Calculated properties

In interstitial in hydrogenated amorphous silicon carbonitride (a-SiCN:H, 21 at.% H), charge state +2, E_F at midgap, averaged over the lowest-energy site of each cell
functional: DD-PBE0 on r2SCAN geometries
remark: not checked against measurements; the glass is a bond-switching model; the guest binds to a flaw of the glass in some cells; the glass settled further in some cells; charge or spin leaves the guest in some cells
solution energy relative to a free In atom: 0.93 eV

β-Si₃N₄(0001) with a mixed termination of 6.0 NH and 6.0 F per nm², etch step (*N)2(*NH)SiF + H2O(g) → (*N)(*NH)SiF(OH) + *NH (H2O breaking the Si-N back bond (to *N)), cell area 1.50 nm²
functional: r2SCAN+rVV10
newly formed Si–O bond distance in the product state: 1.62 Å
newly formed N–H bond distance in the product state: 1.01 Å

aqueous conversion of [Cd(H2PO4)2(H2O)4] (octahedral, singlet, ligand bound by 2 phosphoryl O, protonated at phosphoryl O ×4) to [Cd(H2PO4)2(H2O)3] (trigonal bipyramidal, singlet, ligand bound by 2 phosphoryl O, protonated at phosphoryl O ×4), balanced by liquid water; ligand, in any protonation state: phosphate
functional: r2SCAN-D4/SMD//B3LYP-D4 with no outer waters
remark: not checked against measurements
standard Gibbs free energy change at 25 °C: 13.4 kJ mol⁻¹

Zn_2 adsorbed on TMS-functionalized α-cristobalite SiO₂(101) (2.4 O-TMS and 2.4 OH groups per nm²), lowest-energy isomer identified, without surface reaction
functional: HSE06+D3(BJ)//r2SCAN+rVV10
remark: the same calculation in r2SCAN+rVV10 missed its lab check; may include a change of the surface itself; an atom lies within the surface
cohesive energy per atom of the adsorbed cluster, including its bonding to the surface, vs. free atoms (positive = bound): 0.32 eV

reaction CH₃OH* → CH₂OH* + H* on Rh(211) precovered with 1.7 hfac per nm², 1.78 nm² cell, hfac: hexafluoroacetylacetonate
functional: optB88-vdW//rev-vdW-DF2
remark: not checked against measurements; the layer has a lower arrangement that the search missed; the search may have missed a lower arrangement of the layer
ΔE of reaction with adsorbates at infinite separation: 0.01 eV

clean (0001) surface of ruthenium, band of the rock of CH3 bonded to C (mixed with the twist of CH2 bonded to C and Zn; wag of CH2 bonded to C and Zn; the 4th highest in wavenumber of 4 such; 2 modes per cell) at the reacting site after the step ZnEt2 → ZnEt* + Et*, 1.0 nm² surface cell
functional: r2SCAN+rVV10
remark: not checked against measurements; the product may have lower forms
surface-normal component of the infrared intensity per cell: 0.6 km/mol

Ge(110) slab with H atoms on the remaining surface sites, gain peak (mostly the symmetric B-H stretch of BH2 bonded to Ge) in the infrared difference spectrum (after less before, reacting groups only, field normal to the surface, 20 cm-1 line width) of the step BH3(g) → BH2* + H* (at two bonded surface atoms (bare Ge and bare Ge)), 1.4 nm² surface cell
functional: r2SCAN+rVV10
remark: the product may have lower forms
harmonic frequency: 2572 cm⁻¹

Al₂SbAs [No. 115], C atom occupying an As lattice site, atomically ordered alloy
functional: r2SCAN+rVV10 with HSE06 band edges + a hydrogenic model with r2SCAN's band mass
remark: spin-orbit coupling matters here, and is left out; this method missed its lab check
(0/1-) level relative to the valence band maximum: 0.05 eV
(0/1-) level's depth below the conduction band minimum: 1.28 eV

a-Al₂O₃ on a-InGaZnO₄, In atom (bonded to 5 O at 2.15 to 2.32 Å and 1 N at 2.27 Å; bonded to the added N; 1.1 Å into the amorphous InGaZnO4 from the interface) at an O vacancy with added N (charge +1; 0.1 Å into the amorphous InGaZnO4 from the interface) in a stack
functional: HSE06 ΔSCF
remark: atoms' shifts narrowly missed their lab check; one small model of the interface; includes a wider rearrangement of the stack
In 3d core-level shift relative to the same atom in the defect-free structure: 0.17 eV

gas-phase ligand exchange Co(acac)2 + AlH(CH3)2 → CoH(acac) + Al(acac)(CH3)2, acac: acetylacetonate
functional: transition-state theory with Eckart tunneling on ωB97M-V//ωB97X-D3(BJ)
remark: not checked against measurements; in ωB97M-V at 300 °C it's limited by collisions, so only an upper bound; overstated, as the saddle lies below the reactants
log₁₀ reaction probability per collision (100 °C, high-pressure limit): 0.0
log₁₀ reaction probability per collision (200 °C, high-pressure limit): 0.0
log₁₀ reaction probability per collision (300 °C, high-pressure limit): 0.0
log₁₀ reaction probability per collision (400 °C, high-pressure limit): -0.2

aqueous-phase reaction of HF₂⁻ with SiH(SiH₃)₂-SiH₃ (Si cluster model) that breaks the Si-Si bond, associative pathway, 4 additional explicit waters, etchant concentration 1 mol/L
functional: B3LYP-D4/C-PCM
remark: this method missed its lab check
G(top) − G(bottom) at 25 °C for the two points that set the ωB97M-V barrier: 136.7 kJ mol⁻¹

reaction Al(CH3CH(CH2)CH3)3* → Al(CH3CH(CH2)CH3)2* + CH3CH(CH2)CH3* on Al/Ni-terminated NiAl(110) precovered with 1.8 CH3CH(CH2)CH3 per nm², supercell area of 1.64 nm²
functional: r2SCAN+rVV10//rev-vdW-DF2
remark: the same calculation in rev-vdW-DF2 missed its lab check on clean surfaces' barriers; the clean surface's value is doubtful
transition-state energy relative to that on the clean surface, both referenced to the gas phase: -0.02 eV

amorphous LaAlO3, one Kr atom, at one cell's lowest site, centred 2.52 Å from the nearest atom of the undisturbed glass, closest contact Kr to O 2.76 Å
functional: rev-vdW-DF2 on r2SCAN+rVV10 geometries
remark: not checked against measurements; a learned potential made the glass
incorporation energy relative to the isolated gas species (negative if bound): 1.35 eV

antipolar orthorhombic (Pbca) ZrO2 with N on 1.56% of the anion sites and Cl on 1.56% of the anion sites, stress-free, Zr32O62NCl cell
functional: r²SCAN
remark: not checked against measurements
shortest lattice parameter of the pseudocubic cell: 5.065 Å
pseudocubic lattice parameter b_pc, with a_pc ≤ b_pc ≤ c_pc: 5.117 Å
longest edge of the pseudocubic cell: 5.285 Å

the reaction Ti(CH3)Cl2* → TiCl2* + CH3* on Si/Ti-terminated C54-TiSi2(131) (axes a < b < c)
functional: rev-vdW-DF2
remark: this method missed its lab check
forward activation barrier from the adsorbed reactant: 0.29 eV

Pt(111) carrying a (2×2) overlayer of O at θ = 0.25 ML in threefold fcc hollows, etch step HCl(g) → Cl (on 1 Pt) + H (on 1 O) (HCl splitting its H-Cl bond, starting over Pt and O), 1.07 nm² supercell
functional: r2SCAN+rVV10
remark: its electronic state is in doubt
zero-point correction to the activation barrier from the adsorbed state: -0.05 eV
zero-point contribution to the energy of the transition state above the separated reactants: -0.01 eV
change in zero-point energy on adsorption, before reaction: 0.05 eV
reaction ZPE change, ΔZPE_rxn (product minus separated reactants): 0.14 eV

HF/hexagonal La₂O₃(0001) at 0.8 HF nm⁻², from the clean surface, 1.20 nm² supercell
functional: rev-vdW-DF2//r2SCAN+rVV10
remark: a rebuilt layer, which a real surface needn't reach
ΔE_vac vs. the unmodified surface (referenced to the potential deep in the slab): -0.03 eV

adsorbate-free Ni(111), etch step SF6(g) → 3 F (each on 1 Ni) + SF3 (near the surface, with no covalent bond to it), where the SF3 is held as a cation (SF6 breaking its S-F bond), 0.83 nm² supercell
functional: r2SCAN+rVV10
F-S separation at the saddle point (bond broken in the reaction): 1.71 Å
minimum possible magnitude of the TS imaginary frequency: 430 cm⁻¹

tetragonal SrTiO₃ [No. 140], Re atom occupying a Ti lattice site, charge +2, spin 1/2, about C1 symmetry, nucleus: O with 1 Re at 1.96 Å, 1 Ti at 1.99 Å and 2 Sr at 2.73 to 2.80 Å, 1.96 Å from the atom with the most spin
functional: HSE06
remark: some of the distortion may be the host's own
smallest-magnitude principal value of the ¹⁷O hyperfine tensor: 7.35 MHz
principal component of A(¹⁷O) with the second-largest magnitude: 7.75 MHz
¹⁷O principal hyperfine coupling constant (largest in magnitude): -20.5 MHz
core-polarization contribution to the ¹⁷O isotropic hyperfine coupling constant: 6.42 MHz

HfZrO4 [Pc], C on O's site next to interstitial H, on the O site with 1 Hf + 2 Zr neighbours at a mean 2.11 Å, net spin 0 μB at charge +3 and 1 μB at charge +2, in a metastable form at charge +2
functional: DD-r2SCAN
remark: it has rearranged away from the named sites; one charge is never the lowest (negative U); the carrier changes its orbital on the way; from an extrapolated curve; such barriers missed their lab check, and real ones can be far lower
classical electron trapping barrier from configuration-coordinate potential energy curves, defect charge +3 before capture: 0.00 eV

baddeleyite (ZrO₂), F atom occupying an O lattice site neighboring a Ga atom occupying a Zr lattice site, charge -1, spin 1/2, on the O site with 3 Zr at a mean 2.09 Å, about C1 symmetry, nucleus: Zr with 7 O at 2.03 to 2.30 Å, 3.44 Å from the atom with the most spin
functional: PBEsol on HSE06 geometries
remark: this charge is never the stable one
⁹¹Zr nuclear quadrupole coupling constant (NQCC): -29.3 MHz
net spin within the atom's Voronoi cell: 0.024 electrons

hydroxylated rutile SnO₂(110) with 4.7 terminal OH and 4.7 bridging OH per nm², reaction O-H* + ZnMe2 → O-ZnMe* + CH4 (first ligand exchange), 1.29 nm² supercell
functional: rev-vdW-DF2//r2SCAN+rVV10
remark: not checked against measurements; sensitive to the slab's thickness
adsorption energy before reaction (negative if bound): -0.31 eV
reaction energy with both reactants and products at infinite separation: -1.41 eV
E_rxn with the gaseous product still adsorbed, relative to the separated reactants: -1.51 eV
energy needed to release the adsorbed product into the gas phase: 0.10 eV

dissociation of adsorbed SiH₂Cl₂ into SiHCl₂* and H* on Si-terminated NbSi₂(10-12) bearing 7.8 CH₃ per nm², supercell area of 1.53 nm²
functional: r2SCAN+rVV10//rev-vdW-DF2
remark: the same calculation in rev-vdW-DF2 missed its lab check on clean surfaces' barriers; the surface itself rearranges; it may split as it lands; the layer rearranges into a higher form than its reference, and a lower one may exist; may include a further rebuilding of the surface; the barrier may be far too high, as the top wasn't joined to the reactant; no saddle, as the path falls straight to the products
energy barrier of the proposed pathway from the adsorbed reactant: 0.72 eV

non-crystalline In-Zn oxide of metal composition In:Zn = 1:5, O atom (bonded to 1 In and 3 Zn; 3.76 Å from the defect) at an O vacancy (charge +2; the missing O was bonded to 3 In and 1 Zn; nearest metals In at 2.3 Å, In at 2.4 Å, In at 2.7 Å, Zn at 2.8 Å and Zn at 3.2 Å)
functional: HSE06 on r2SCAN geometries
remark: such values missed their lab check; a learned potential made the glass
¹⁷O QCC (C_Q): 2.98 MHz

sphalerite-type CdTe, interstitial B
functional: G0W0@r2SCAN + r2SCAN+rVV10 relaxation energies
remark: a lower state may be missing; spin-orbit coupling matters here, and is left out; a charge may not be stable; not converged with the cell's size; not checked against measurements
(1+/0) level relative to the valence band maximum: 1.74 eV
(0/1-) level relative to the valence band maximum: 1.71 eV

a single W adatom on Ta(110) with Au in a quarter of its top layer
functional: transition-state theory on r2SCAN+rVV10
remark: not checked against measurements; the added element's arrangement is assumed
jump rate per path along the easiest diffusion direction at 25 °C: 8.6e-14 s⁻¹
jump rate per path along the easiest diffusion direction at 100 °C: 1.2e-08 s⁻¹
jump rate per path along the easiest diffusion direction at 250 °C: 0.0081 s⁻¹
jump rate per path along the easiest diffusion direction at 400 °C: 14 s⁻¹

gas-phase ligand exchange Ir(Me-amd)(CO)2 + AlCl3 → IrCl(CO)2 + Al(Me-amd)Cl2, Me-amd: N,N'-dimethylacetamidinate
functional: transition-state theory with Eckart tunneling on ωB97M-V//ωB97X-D3(BJ)
remark: not checked against measurements; in ωB97M-V at 300 °C it's limited by collisions, so only an upper bound; overstated, as the saddle lies below the reactants; the pair may be trapped as a complex
log₁₀ reaction probability per collision (100 °C, high-pressure limit): -0.1
log₁₀ reaction probability per collision (200 °C, high-pressure limit): -0.1
log₁₀ reaction probability per collision (300 °C, high-pressure limit): -0.1
log₁₀ reaction probability per collision (400 °C, high-pressure limit): -0.1

SnF₄(001) slab, ligand transfer F* + BCl3 → Cl* + BFCl2, which hands Cl to a top Sn atom (originally bonded to 6 F; already with 1 Cl in place of as many F), 1.65 nm² supercell
functional: r2SCAN+rVV10
remark: not checked against measurements
adsorption energy before reaction (negative if bound): -0.29 eV
energy change from the separated reactants to the products as adsorbed, desorption not included: 0.35 eV
overall reaction energy for the lowest-energy surface structure found, separated reactants to separated products: 0.03 eV

initially adsorbate-free Cu(111) slab with S added at an areal density of 13.7 nm⁻², recoil ejection of S from the surface, outermost S atom with 4 S-Cu bonds to the surface, recoil along the outward surface normal, 0.66 nm² cell, 0 K
functional: PBEsol on r2SCAN geometries
remark: the same calculation in r2SCAN missed its lab check on differences between elements' cohesive energies
rigid dissociation energy for loss of neutral S (no atoms relaxed): 7.06 eV

4H-SiC, F atom occupying a C lattice site neighboring a vanadium atom occupying a Si lattice site, 4H polytype, charge +1, spin 3/2, on the hexagonal site of C and the quasi-cubic site of Si, about C1 symmetry, nucleus: Si with 4 C at 1.87 to 1.89 Å, 5.31 Å from the atom with the most spin
functional: DD-PBE0 on HSE06 geometries
remark: this charge is never the stable one; a state with opposed spins is lower; the ground state is unsure
net spin within the atom's Voronoi cell: 0.026 electrons

oxygen vacancy near the a-SiO₂/β-Ga₂O₃(-201) interface, 1.7 Å into the β-Ga2O3 from interface 1, total charge 0, reaction: the O vacancy + H2 → 2 H on its cations
functional: r2SCAN + harmonic transition-state theory
remark: one path at one site in one model; only H's modes are counted, with one too many at the saddle; no tunnelling; not checked against measurements
deuterium kinetic isotope effect (k_H/k_D) for the backward reaction at 125 °C: 1.1
deuterium kinetic isotope effect (k_H/k_D) for the backward reaction at 400 °C: 1.0

non-crystalline In-Ga oxide of metal composition In:Ga = 2:1, O atom (bonded to 4 In; 2.79 Å from the defect) at an O vacancy holding two H (charge 0; as two H on metals; the missing O was bonded to 2 In and 2 Ga; nearest metals Ga at 2.0 Å, Ga at 2.0 Å, In at 2.6 Å, In at 2.6 Å and Ga at 3.5 Å)
functional: LAK on r2SCAN geometries
remark: such values missed their lab check; a learned potential made the glass
¹⁷O QCC (C_Q): 2.24 MHz